DFT results

DFT (r2SCAN) predicts that Cr2MnGe (Fm-3m) has an energy of formation of -0.06 eV per atom.
DFT (r2SCAN) predicts that L21 Ni2TaGa has an energy of formation of -0.37 eV per atom.
r2SCAN+rVV10 predicts that Mn2Sc2S5 (Cm) has an energy of formation of -1.72 eV per atom.
hybrid DFT (HSE06) gives Y2Tc2O7 (Fd-3m) an energy of formation of -2.64 eV per atom.
DFT (r2SCAN) predicts that SrSn2O5 (Cmcm) has an energy of formation of -2.15 eV per atom.
r2SCAN+rVV10 predicts that Sc3BSe6 (P-3) has an energy of formation of -1.44 eV per atom.
DFT (r2SCAN) predicts that divanadium nitride (P-3m1) has an energy of formation of -1.03 eV per atom. As measured, V2N (P-31m) has a formation enthalpy of -264.5 kJ/mol (298 K).
r2SCAN+rVV10 predicts that Ga3Br5 (Cc) has an energy of formation of -0.75 eV per atom.
DFT (r2SCAN) predicts that Ba5CuC2O2 (Cm) has an energy of formation of -1.11 eV per atom.
DFT (r2SCAN) predicts that ZnTaN2 (Cmcm) has an energy of formation of -0.81 eV per atom.
r2SCAN+rVV10 gives Mg2HgZnTe4 (I-4) an energy of formation of -0.67 eV per atom.
r2SCAN+rVV10 gives ordered Bi2Te0.5S2.5 (P-3m1) an energy of formation of -0.28 eV per atom.
DFT (r2SCAN) predicts that TlGeSe3 (Cc) has an energy of formation of -0.35 eV per atom.
r2SCAN+U predicts that MnFeBO4 (Pnma) has an energy of formation of -2.15 eV per atom.
DFT (r2SCAN) predicts that Ta3AgSi (P4/mbm) has an energy of formation of -0.06 eV per atom.
DFT (r2SCAN) gives ScTi2VRu8Ge3As (P4/mmm) an energy of formation of -0.63 eV per atom.
DFT (r2SCAN) gives Zn7Be7Se10S4 (Fdd2) an energy of formation of -0.94 eV per atom.
DFT (r2SCAN) predicts that ScMg2Si2 (P4/mmm) has an energy of formation of -0.25 eV per atom.
r2SCAN+rVV10 gives CsRb2TlAt4 (R-3m) an energy of formation of -1.29 eV per atom.
DFT (r2SCAN) gives bismuth sesquioxide (P62) an energy of formation of -1.11 eV per atom. In experiments on Bi2O3 (monoclinic, P21/c), the formation enthalpy is -574 kJ/mol (298 K).
DFT (r2SCAN) predicts that Y2PtO5 (Pbcn) has an energy of formation of -2.63 eV per atom.
r2SCAN+rVV10 predicts that AcSbS3 (P21/c) has an energy of formation of -1.49 eV per atom.
r2SCAN+rVV10 gives Cu3AlAs2 (Cm) (NM calculation) an energy of formation of -0.18 eV per atom.
r2SCAN+rVV10 gives Tl2Sb4S (R-3m) an energy of formation of -0.16 eV per atom.